{"compound": "Si(CH3)(OH)2–OSi(OH)3 + HF·H3O⁺ (aqueous Si–O cleavage, low-k OSG cluster model)", "system": "associative reaction path, 1 M etchant as a preformed complex, 3 added explicit waters", "method": "ωB97M-V/C-PCM//B3LYP-D4", "remark": "this method missed its lab check; in ωB97M-V/SMD it lies below a neighboring minimum, so is no barrier from that side", "Gibbs free energy change at 25 °C from the isolated reactants to the third transition state (transfer of hydrogen) [kJ mol⁻¹]": 34.0}